## TiTa3Nb2N6 (R32)
BEEF-vdW results
ΔHf: -1.12 eV atom⁻¹

## Ca4CdCuO6 (C2/m)
MACE-MPA-0 (machine-learned potential) results
ΔHf: -2.25 eV atom⁻¹

## Cu3Y2AlO6 (C2/m)
optPBE-vdW results
ΔHf: -2.45 eV atom⁻¹

## Ge5Si3 (P-43m)
optB86b-vdW results
ΔHf: 0.03 eV atom⁻¹

## Mg3Sc3Rh2 (P-62m)
optB88-vdW results
ΔHf: -0.51 eV atom⁻¹

## SbAlPAs (R3m)
hybrid DFT (HSE06) results
ΔHf: -0.07 eV atom⁻¹

## RbTaOI2Br2 (C2)
rVV10 results
ΔHf: -1.71 eV atom⁻¹

## ScAgSi (P-6m2)
MACE-MPA-0 (machine-learned potential) results
ΔHf: -0.44 eV atom⁻¹

## Nb5Ga (Cmmm)
OFR2 results
ΔHf: -0.14 eV atom⁻¹

## As4Se3SCl4 (Cm)
rVV10 results
ΔHf: -0.48 eV atom⁻¹

## CsVAs2 (Fd-3m)
PET-OMAD-S (machine-learned potential) results
ΔHf: -0.18 eV atom⁻¹

## Fe2Co3Ni (P4mm)
DFT (r2SCAN) results
ΔHf: -0.03 eV atom⁻¹

## Ga2Al2N3Sb (Cm)
SOGGA results
ΔHf: -0.34 eV atom⁻¹

## MoPt3 (P4/mmm)
optB88-vdW results
remark: doubtful: it includes the strain energy of another functional's geometry
ΔHf: -0.24 eV atom⁻¹

## BaCd4La (F-43m)
LAK results
ΔHf: -0.31 eV atom⁻¹

## Zr2Au2GaAl (P-6m2)
DFT-LDA results
remark: doubtful: it includes the strain energy of another functional's geometry
ΔHf: -0.63 eV atom⁻¹

## La2Cu2I (P-6m2)
DFT (r2SCAN) results
ΔHf: -0.74 eV atom⁻¹

## Ge3S2Se2Te2 (P3m1)
hybrid DFT (HSE06) results
remark: doubtful: it includes the strain energy of another functional's geometry
ΔHf: -0.01 eV atom⁻¹

## LaNiAl3 (I4mm)
BLYP results
ΔHf: -0.63 eV atom⁻¹

## ZrTiRu2N4 (Pmmm)
DFT (PBEsol) results
ΔHf: -0.65 eV atom⁻¹

## MgZnSi2P4 (Cm)
DFT-LDA results
ΔHf: -0.31 eV atom⁻¹

## Ta2Mo2C3 (R3m)
hybrid DFT (HSE06) results
ΔHf: -0.35 eV atom⁻¹

## BaPt4Ga (F-43m)
hybrid DFT (HSE06) results
ΔHf: -0.58 eV atom⁻¹

## MgHgS2 (R-3m)
PET-MAD-S 1.6+D3(BJ) (machine-learned potential) results
ΔHf: -0.97 eV atom⁻¹

## SnGeSi (P3m1)
DFT-LDA results
ΔHf: 0.10 eV atom⁻¹

## MgMn3SeTe3 (C2)
hybrid DFT (HSE06) results
remark: doubtful: it includes the strain energy of another functional's geometry
ΔHf: -0.83 eV atom⁻¹

## SnO2 (Pnma)
DFT-LDA results
remark: doubtful: it includes the strain energy of another functional's geometry
ΔHf: -1.90 eV atom⁻¹
observed: SnO2 (P42/mnm): formation enthalpy = -577.6 kJ/mol (298 K)

## Fr4AgBr3 (Cmmm)
PET-MAD-S 1.6 (machine-learned potential) results
remark: doubtful: it relaxed to a cell whose proportions differ from the given one's by over 8%
ΔHf: -1.42 eV atom⁻¹

## Zr2Nb4C3 (P-3m1)
DFT (PBEsol) results
ΔHf: -0.55 eV atom⁻¹

## CuLu3Sb2Te2 (P-4m2)
PET-OMAD-S (machine-learned potential) results
ΔHf: -0.43 eV atom⁻¹

## MgZn5S3Se3 (P3m1)
DFT (PBEsol) results
ΔHf: -0.83 eV atom⁻¹

## Ba3MgSe4 (Pm-3m)
vdW-DF3-opt1 results
ΔHf: -1.74 eV atom⁻¹